Task: estimate the rev-vdW-DF2 result for the band of the O-H stretch of hydrogen-bonded OH bonded to two Hf (the lower in wavenumber of 2 such; one mode per cell) on amorphous HfO2 with 6.7 OH per nm² (1.2 nm² cell) (remark: not checked against measurements; one small patch, and a learned potential made the glass).
Answer: IR intensity per cell with the field normal to the surface 230 km/mol

Q: What does LC-ωPBE-D3(BJ)/SMD//B3LYP-D4 give for rupture of the silicon–carbon bond of the low-k organosilicate model compound Si(OSiH₃)₃-CH₃ by the NH₂O⁻ anion in an aqueous medium (3 further explicit waters, etchant at 1 mol/L, associative path) (remark: this method missed its lab check)?
A: The ΔG of the reactant complex vs. separated reactants (25 °C) is 36.8 kJ mol⁻¹, the Gibbs free energy of the first transition state (Si-O bond formation) relative to the separated reactants at 25 °C is 65.9 kJ mol⁻¹, the Gibbs free energy of the first intermediate (adduct) relative to the separated reactants at 25 °C is 31.8 kJ mol⁻¹, the ΔG(separated reactants → transition state 2) for forming the Si–O bond at 25 °C is 74.4 kJ mol⁻¹, the relative free energy at 25 °C of the adduct formed as the second intermediate, with the sum of the isolated reactants set to zero is 63.3 kJ mol⁻¹ and the Gibbs energy of the third transition state relative to the separated reactants (Si-C breaks and H transfer, 25 °C) is 130.0 kJ/mol.